PtTl(11-20) surface (P6_3/mmc, hexagonal); RPBE; surface energy: 0.50 J/m²
NSc2(01-11) surface (P-3m1, trigonal); r2SCAN; work function Φ: 3.36 eV
Zn2SnSiP4 (I-4), interstitial Al; the study of a defect (r2SCAN, against HSE06's band edges); defect formation energy at mid-gap under the most favorable growth conditions: 3.83 eV; formation energy of the interstitial with the Fermi level at midgap, referenced to the pure element: 2.82 eV
CrO6TbTe (P-31c, trigonal); r2SCAN+rVV10 (remark: 4f moments left out); largest site-resolved magnetic moment: 2.39 μ_B; J_s: 0.00 T; energy of the lowest non-ferromagnetic order relative to the ferromagnetic state: -8 meV per magnetic atom
calcium thiosilicate (Ca2SiS4) (Pnma, orthorhombic); r2SCAN; self-trapping energy E_ST for electrons: 0.03 eV; electron polaron level below the CBM: 0.62 eV
AlHf4N2 (Cmcm, orthorhombic); PBEsol; theoretical density: 12.27 g/cm3; decomposition energy (negative if stable): 59 meV atom⁻¹; N(E_F): 0.36 per eV per atom
AuCuHgSSnTe3 (Cm, monoclinic); r2SCAN+rVV10; atomic volume: 28.7 Å³/atom
Cu15Ge4 (I-43d, cubic); r2SCAN; modulus of rigidity (G): 50 GPa; Young's modulus: 136 GPa